Relaxed structures from a DFT study of these cases:
- a Si dangling bond (backed by two Si and one Ge) with added F near the interface of HfO2/SiO2 on Si0.5Ge0.5(001) strained to Si
- a Si dangling bond (backed by two Si and one Ge) near the interface of HfO2/SiO2 on Si0.5Ge0.5(001) strained to Si

They can include metastable forms and reference structures, such as a clean host or a free molecule. Learned potentials proposed many of the starting structures, and made any amorphous part.

A periodic cell (FGe40H3Hf33O130Si82), relaxed in r2SCAN:
289
Lattice="10.8885 0 0 0 10.8885 0 1.0953 -0.3708 38.3968" pbc="T T T"
O 2.824 2.75 0.006
O 8.302 8.118 0.053
Si 9.451 9.266 0.14
Si 4.016 3.857 0.161
Si 1.954 7.047 0.239
Si 4.017 9.437 0.23
Si 1.565 1.747 0.255
Si 7.207 6.954 0.331
Si 7.466 1.8 0.443
Si 9.102 3.619 0.543
Si 0.188 8.1 1.442
Si 2.805 0.093 1.487
Si 5.62 2.737 1.546
Ge 5.589 8.213 1.517
Si 8.459 0.031 1.577
Si 3.011 5.483 1.578
Ge 0.074 2.779 1.717
Si 8.278 5.432 1.726
Si 4.23 1.371 2.914
Ge 1.528 9.509 2.886
Ge 7 9.585 2.944
Ge 1.552 4.192 2.997
Ge 4.309 6.832 3.026
Si 9.753 6.797 2.959
Ge 9.731 1.296 3.127
Ge 6.907 4.066 3.079
Si 5.567 0.012 4.343
Si 2.908 2.738 4.32
Si 8.373 8.17 4.311
Si 8.344 2.721 4.433
Si 0.16 5.484 4.42
Si 2.914 8.216 4.355
Ge 5.62 5.477 4.506
Ge 0.248 10.824 4.465
Ge 6.96 1.345 5.768
Ge 1.602 1.403 5.813
Ge 4.179 4.083 5.814
Si 9.709 4.09 5.799
Ge 1.562 6.843 5.766
Ge 7.056 6.868 5.833
Si 4.259 9.544 5.78
Ge 9.662 9.498 5.807
Si 2.942 0.014 7.199
Si 8.34 0.02 7.184
Ge 5.607 2.73 7.195
Si 11.046 2.727 7.195
Si 8.385 5.445 7.206
Si 2.89 5.498 7.204
Si 5.604 8.192 7.196
Ge 11.064 8.157 7.223
Ge 4.257 1.376 8.641
Si 9.685 1.361 8.577
Ge 1.544 4.108 8.579
Ge 6.99 4.108 8.61
Si 4.264 6.813 8.59
Ge 7.011 9.536 8.592
Ge 1.558 9.557 8.611
Ge 9.69 6.8 8.657
Ge 5.669 0.023 10.043
Si 10.995 -0.016 9.972
Si 8.336 2.698 9.98
Si 2.937 2.808 10
Si 5.589 5.452 10
Si 2.938 8.174 9.982
Si 8.35 8.197 10.04
Ge 11.074 5.435 10.067
Ge 1.538 1.372 11.243
Ge 9.617 4.067 11.417
Ge 6.965 6.807 11.396
Ge 1.585 6.855 11.431
Ge 4.292 9.516 11.416
Ge 7.029 1.391 11.505
Si 4.292 4.117 11.453
Si 9.678 9.543 11.45
Si 2.917 0.088 12.65
Ge 11.04 2.641 12.714
Si 2.968 5.513 12.826
Si 8.295 5.467 12.824
Si 11.051 8.19 12.808
Si 8.331 -0.049 12.92
Si 5.617 2.748 12.883
Ge 5.662 8.172 12.915
Ge 1.546 4.076 14.022
Ge 1.611 9.61 14.045
Si 4.238 1.314 14.159
Si 9.688 6.821 14.168
Ge 9.739 1.287 14.263
Ge 6.959 4.122 14.32
Ge 4.201 6.878 14.382
Ge 7.025 9.523 14.481
Si 2.634 2.511 15.376
Si 10.893 5.223 15.355
Si 0.539 0.192 15.523
Si 8.697 2.978 15.501
Si 3.26 8.791 15.535
Si 5.048 10.44 15.521
Si 5.836 5.772 15.658
Si 8.255 7.833 15.771
O 1.561 1.402 15.925
O 9.811 4.109 15.956
O 7.049 6.78 16.081
H 0.757 5.874 16.45
O 3.097 3.302 16.721
O 8.165 2.212 16.838
H 5.287 0.035 16.912
O 11.205 10.274 16.935
O 2.494 8.683 17.01
O 5.12 5.422 17.075
O 8.948 8.063 17.25
Si 1.294 9.369 17.885
O 6.493 3.567 18.246
Si 7.872 2.725 18.345
Si 2.612 3.365 18.267
O 10.051 5.899 18.323
O 1.089 3.967 18.373
Si 5.321 4.655 18.473
Si 9.808 7.49 18.515
O 11.244 8.234 18.552
O 9.252 3.46 18.823
O 2.696 1.88 18.878
O 3.835 4.197 18.966
Si 10.53 4.481 18.969
O 1.978 10.248 19.057
O 7.463 1.504 19.295
O 5.944 5.589 19.639
Si 2.092 0.763 19.862
O 9.021 7.743 19.941
O 0.595 1.296 20.226
O 6.692 10.076 20.31
O 10.766 4.726 20.539
Si 7.557 0.55 20.582
O 9.155 0.267 20.756
Si 6.414 5.194 21.142
O 2.965 0.598 21.205
Si 10.412 1.043 21.384
O 7.862 4.537 21.391
Si 9.226 7.998 21.537
Hf 6.028 8.807 21.645
O 5.318 4.156 21.773
O 6.417 6.668 21.842
O 10.405 8.954 21.89
O 7.107 1.215 21.976
O 3.289 5.763 21.988
Hf 9.75 4.473 22.149
O 10.053 2.425 22.229
O 4.175 8.238 22.2
O 9.351 6.586 22.391
O 7.893 8.581 22.375
O 2.881 3.15 22.5
Si 3.921 4.371 22.524
O 1.579 7.697 22.475
O 11.058 0.283 22.663
Si 3.044 7.19 22.693
O 5.418 10.287 22.904
Hf 3.18 1.041 23.121
Hf 0.719 9.236 23.442
O 11.323 4.821 23.466
O 2.609 9.96 23.611
Hf 7.617 6.648 23.658
Hf 6.608 0.857 23.866
O 4.934 1.969 23.913
O 1.615 1.816 24.056
O 6.502 5.02 24.14
O 3.869 4.61 24.179
Hf 10.461 1.543 24.287
O 8.436 1.989 24.332
O 8.891 4.874 24.27
O 3.379 7.216 24.368
O 5.912 7.629 24.36
Hf 1.874 3.832 24.496
Hf 4.465 9.202 24.452
O 11.494 7.833 24.981
Hf 10.462 6.038 25.057
O 8.766 7.464 25.108
O 10.662 10.603 25.058
O 6.248 10.155 25.218
Hf 7.533 3.616 25.334
Hf 5.072 5.934 25.306
O 3.745 0.343 25.377
O 11.028 3.081 25.581
O 1.412 5.486 25.789
O 6.611 1.678 25.874
Hf 4.574 2.207 26.049
O 2.746 3.014 26.22
O 5.619 4.02 26.25
Hf 2.186 7.323 26.333
O 3.746 8.779 26.354
O 6.734 6.276 26.64
O 3.792 6.032 26.829
O 8.63 9.777 26.846
O 9.82 6 26.929
Hf 6.844 -0.24 27.085
Hf 8.329 7.594 27.104
Hf 10.55 10.424 27.113
O 1.484 0.779 27.166
O 8.029 3.763 27.226
O 1.31 9.123 27.19
Hf 3.047 10.478 27.227
O 9.954 1.457 27.354
Hf 0.969 2.719 27.479
O 4.723 0.889 27.674
O 6.526 8.814 27.875
Hf 6.541 4.919 28.21
O 10.003 7.953 28.339
O 1.975 6.908 28.394
O 7.299 1.138 28.515
O 10.423 3.918 28.519
O 2.273 3.796 28.638
Hf 8.909 2.501 28.701
O 4.937 3.664 28.765
Hf 3.408 5.478 28.814
O 8.051 6.182 28.865
Hf 9.983 5.859 29.071
O 5.259 6.385 29.166
O 2.794 9.729 29.189
O 10.65 10.34 29.197
Hf 0.861 8.517 29.301
Hf 5.633 1.888 29.526
O 0.961 1.867 29.664
O 7.33 3.475 29.724
Hf 5.804 8.324 29.708
O 5.448 10.479 29.975
O 3.766 1.506 30.218
O 11.095 6.941 30.434
Hf 2.394 2.969 30.515
O 9.312 1.888 30.594
O 2.95 5.113 30.702
O 7.421 8.213 30.689
Hf 3.647 10.361 30.835
Hf 10.933 0.494 30.908
O 9.561 4.68 31.031
O 4.429 8.459 31.194
O 0.937 9.362 31.212
O 5.876 2.522 31.558
Hf 7.96 3.246 31.72
O 1.978 0.857 31.926
O 1.08 3.695 31.945
Si 10.598 4.504 32.248
Si 7.737 8.402 32.261
O 3.519 3.375 32.398
O 7.11 4.93 32.407
O 9.193 7.832 32.533
Hf 11.186 7.867 32.465
O 9.905 0.096 32.593
O 2.413 7.212 32.577
O 7.489 9.947 32.645
Si 4.858 2.606 32.835
Hf 2.53 5.182 32.775
O 7.818 1.7 32.943
O 11.255 5.806 32.931
O 3.255 9.834 33.001
O 6.515 7.59 33.063
Si 8.434 0.247 33.242
O 4.299 1.116 33.2
Si 2.788 0.469 33.307
O 9.772 3.562 33.322
O 4.745 5.938 33.253
Hf 4.08 7.945 33.269
Si 6.393 5.939 33.41
O 5.463 3.328 34.169
O 11.213 8.724 34.256
O 1.983 0.737 34.643
O 2.459 5.203 34.737
O 7.181 5.865 34.837
O 8.301 0.08 34.868
Si 10.019 3.441 34.995
O 3.44 7.616 35.13
O 11.55 2.862 35.255
O 9.665 4.947 35.449
O 3.511 2.536 35.64
O 8.825 2.532 35.568
O 9.269 7.487 35.576
Si 1.975 1.957 35.725
Si 5.135 2.803 35.695
Si 10.774 8.145 35.69
O 6.23 1.583 35.831
Si 8.519 6.06 35.756
Si 2.461 6.455 35.756
Si 7.845 1.264 35.868
O 11.843 6.985 36.049
O 10.834 9.217 36.945
O 5.454 3.795 36.955
O 1.849 1.297 37.204
O 2.885 5.885 37.222
O 7.955 5.915 37.277
O 8.178 0.803 37.372
H 5.718 9.614 37.384
F 10.732 3.727 37.492
O 3.99 7.947 38.214

A periodic cell (FGe40H3Hf33O130Si82), relaxed in HSE06:
289
Lattice="10.8885 0 0 0 10.8885 0 1.0953 -0.3708 38.3968" pbc="T T T"
O 2.829 2.738 0.029
O 8.311 8.109 0.078
Si 4.017 3.845 0.173
Si 1.957 7.049 0.245
Si 9.455 9.257 0.152
Si 4.019 9.437 0.24
Si 1.574 1.734 0.267
Si 7.21 6.952 0.342
Si 7.463 1.795 0.462
Si 9.098 3.608 0.568
Si 2.812 0.089 1.501
Si 0.192 8.094 1.451
Ge 5.59 8.209 1.525
Si 8.46 0.023 1.583
Si 5.62 2.732 1.561
Si 3.011 5.478 1.579
Ge 0.076 2.767 1.727
Si 8.278 5.428 1.738
Si 4.232 1.366 2.925
Ge 1.531 9.504 2.892
Ge 1.552 4.189 2.999
Ge 4.31 6.824 3.03
Si 9.757 6.791 2.965
Ge 7.001 9.58 2.95
Ge 9.731 1.286 3.135
Ge 6.907 4.062 3.089
Si 5.568 0.007 4.349
Si 2.909 2.735 4.323
Si 8.375 8.164 4.313
Si 8.347 2.716 4.437
Si 0.159 5.477 4.423
Si 2.917 8.211 4.359
Ge 5.619 5.473 4.513
Ge 0.251 10.815 4.472
Ge 6.962 1.339 5.771
Ge 1.603 1.4 5.816
Ge 4.178 4.078 5.819
Si 9.711 4.085 5.802
Ge 1.564 6.837 5.767
Ge 7.058 6.864 5.836
Si 4.261 9.539 5.783
Ge 9.662 9.491 5.812
Si 2.945 0.009 7.199
Si 8.343 0.017 7.185
Ge 5.608 2.725 7.196
Si 11.046 2.723 7.196
Si 8.387 5.439 7.207
Si 2.891 5.495 7.207
Ge 11.066 8.15 7.225
Si 5.605 8.188 7.197
Ge 4.258 1.372 8.643
Si 9.687 1.358 8.576
Ge 1.544 4.105 8.579
Ge 6.991 4.103 8.61
Si 4.266 6.81 8.589
Ge 7.012 9.533 8.591
Ge 1.56 9.553 8.61
Ge 9.691 6.794 8.659
Ge 5.672 0.019 10.043
Si 10.995 -0.02 9.967
Si 8.338 2.693 9.978
Si 2.938 2.807 9.998
Si 5.588 5.449 9.995
Si 2.943 8.171 9.979
Si 8.351 8.194 10.037
Ge 11.077 5.43 10.068
Ge 1.539 1.368 11.237
Si 4.293 4.116 11.448
Ge 9.618 4.062 11.417
Ge 6.964 6.804 11.39
Ge 1.588 6.853 11.429
Ge 4.295 9.512 11.416
Si 9.68 9.54 11.444
Ge 7.031 1.388 11.505
Si 2.92 0.087 12.643
Ge 11.04 2.633 12.709
Si 2.976 5.513 12.821
Si 8.295 5.467 12.816
Si 11.049 8.188 12.801
Si 8.335 -0.056 12.914
Si 5.614 2.747 12.875
Ge 5.666 8.169 12.912
Ge 1.549 4.075 14.009
Ge 1.613 9.608 14.034
Si 4.238 1.313 14.152
Si 9.686 6.821 14.158
Ge 9.739 1.281 14.259
Ge 6.958 4.123 14.308
Ge 4.206 6.878 14.381
Ge 7.03 9.517 14.475
Si 10.889 5.22 15.336
Si 2.635 2.51 15.368
Si 0.546 0.191 15.514
Si 8.694 2.978 15.487
Si 3.266 8.794 15.523
Si 5.053 10.439 15.505
Si 5.846 5.772 15.657
Si 8.26 7.83 15.768
O 1.562 1.403 15.905
O 9.805 4.109 15.928
O 7.056 6.779 16.075
H 0.744 5.866 16.438
O 3.089 3.298 16.715
O 8.16 2.221 16.828
H 5.292 0.029 16.896
O 11.22 10.278 16.927
O 2.508 8.692 17.001
O 5.139 5.413 17.073
O 8.957 8.061 17.244
Si 1.309 9.375 17.874
Si 7.879 2.728 18.337
Si 2.61 3.369 18.259
O 6.493 3.556 18.255
O 10.069 5.911 18.326
O 1.093 3.979 18.373
Si 5.327 4.648 18.471
Si 9.822 7.499 18.509
O 11.256 8.243 18.537
O 9.253 3.475 18.801
O 2.684 1.889 18.877
O 3.837 4.196 18.951
Si 10.534 4.488 18.964
O 1.99 10.253 19.046
O 7.49 1.503 19.288
O 5.944 5.578 19.64
Si 2.091 0.766 19.855
O 9.045 7.757 19.937
O 0.591 1.279 20.224
O 6.693 10.082 20.3
O 10.753 4.714 20.535
Si 7.56 0.552 20.577
O 9.154 0.265 20.768
Si 6.407 5.194 21.145
O 2.964 0.611 21.197
Si 10.413 1.039 21.385
O 7.851 4.54 21.407
Si 9.229 7.994 21.536
Hf 6.028 8.807 21.628
O 5.308 4.166 21.779
O 6.406 6.668 21.839
O 10.396 8.946 21.923
O 7.102 1.214 21.966
O 3.283 5.774 22
Hf 9.744 4.473 22.15
O 10.057 2.421 22.228
O 4.183 8.243 22.205
O 9.344 6.581 22.381
O 7.888 8.568 22.358
O 2.879 3.165 22.512
Si 3.915 4.384 22.533
O 1.589 7.715 22.479
O 11.06 0.283 22.665
Si 3.05 7.203 22.7
O 5.444 10.271 22.907
Hf 3.168 1.05 23.112
O 11.306 4.817 23.474
Hf 0.727 9.245 23.452
O 2.622 9.972 23.608
Hf 7.612 6.649 23.652
Hf 6.609 0.86 23.857
O 4.923 1.953 23.906
O 1.61 1.829 24.047
O 3.869 4.619 24.184
O 6.502 5.025 24.152
Hf 10.464 1.553 24.282
O 8.434 1.998 24.332
O 8.885 4.88 24.269
O 3.383 7.228 24.372
O 5.913 7.625 24.372
Hf 1.871 3.841 24.504
Hf 4.474 9.208 24.455
O 11.494 7.84 24.986
Hf 10.457 6.044 25.057
O 8.763 7.455 25.106
O 10.668 10.621 25.063
O 6.25 10.169 25.224
Hf 7.53 3.623 25.342
Hf 5.075 5.934 25.318
O 3.742 0.345 25.391
O 11.034 3.078 25.586
O 1.408 5.497 25.782
O 6.606 1.69 25.858
Hf 4.57 2.202 26.039
O 2.744 3.016 26.217
O 5.617 4.021 26.257
Hf 2.187 7.328 26.337
O 3.74 8.787 26.353
O 6.733 6.278 26.652
O 3.787 6.041 26.835
O 8.639 9.779 26.849
O 9.818 6.007 26.931
Hf 6.855 -0.235 27.086
Hf 8.335 7.592 27.107
Hf 10.558 10.437 27.117
O 1.489 0.782 27.179
O 8.02 3.764 27.236
O 1.312 9.13 27.199
Hf 3.05 10.481 27.238
O 9.963 1.466 27.37
Hf 0.97 2.72 27.486
O 4.726 0.903 27.673
O 6.54 8.827 27.884
Hf 6.545 4.927 28.222
O 10.007 7.945 28.345
O 1.975 6.911 28.394
O 7.297 1.15 28.51
O 10.422 3.923 28.522
O 2.277 3.796 28.643
Hf 8.909 2.509 28.708
O 4.944 3.683 28.788
Hf 3.411 5.48 28.818
O 8.056 6.188 28.868
Hf 9.988 5.866 29.073
O 5.255 6.4 29.169
O 2.799 9.73 29.2
O 10.656 10.338 29.196
Hf 0.862 8.519 29.304
Hf 5.635 1.895 29.529
O 0.963 1.872 29.68
O 7.333 3.474 29.736
Hf 5.813 8.335 29.715
O 5.447 10.483 29.969
O 3.773 1.512 30.224
O 11.097 6.943 30.436
Hf 2.398 2.975 30.522
O 9.306 1.881 30.595
O 2.943 5.11 30.702
O 7.424 8.229 30.701
Hf 3.654 10.369 30.842
Hf 10.931 0.492 30.911
O 9.573 4.665 31.053
O 4.446 8.476 31.206
O 0.925 9.361 31.213
O 5.887 2.514 31.57
Hf 7.967 3.243 31.732
O 1.984 0.848 31.93
O 1.097 3.695 31.962
Si 10.614 4.497 32.266
Si 7.75 8.409 32.27
O 3.536 3.385 32.393
O 7.12 4.925 32.428
O 9.203 7.838 32.532
Hf 11.192 7.865 32.471
O 9.912 0.102 32.599
O 2.428 7.215 32.583
O 7.503 9.948 32.665
Si 4.862 2.605 32.84
Hf 2.543 5.187 32.78
O 11.272 5.806 32.928
O 7.835 1.701 32.954
O 3.266 9.839 33.005
O 6.534 7.591 33.07
O 4.295 1.121 33.2
Si 8.447 0.25 33.254
Si 2.791 0.467 33.312
O 9.799 3.562 33.348
O 4.765 5.95 33.264
Hf 4.094 7.95 33.275
Si 6.41 5.945 33.422
O 5.458 3.317 34.18
O 11.212 8.715 34.265
O 1.987 0.738 34.645
O 2.474 5.219 34.74
O 7.196 5.874 34.848
O 8.313 0.082 34.879
Si 10.035 3.436 35.019
O 3.458 7.626 35.136
O 11.563 2.854 35.286
O 9.667 4.937 35.472
O 8.841 2.523 35.577
O 9.288 7.475 35.594
Si 1.986 1.942 35.741
O 3.52 2.519 35.657
Si 5.141 2.789 35.705
Si 10.786 8.141 35.701
O 6.244 1.58 35.833
Si 8.528 6.056 35.772
Si 2.481 6.467 35.76
Si 7.857 1.264 35.878
O 11.866 6.996 36.058
O 5.457 3.773 36.97
O 10.838 9.207 36.96
O 1.87 1.272 37.214
O 2.901 5.897 37.225
O 7.959 5.919 37.289
O 8.179 0.814 37.386
H 5.715 9.613 37.393
F 10.722 3.712 37.518
O 3.985 7.955 38.236
